Computed values

When free-standing 2H-MoS₂ monolayer with O at the S site is calculated with r²SCAN+rVV10 (remark: not checked against measurements), the ΔHf of the neutral defect from O₂ gas and α-S is -1.34 eV.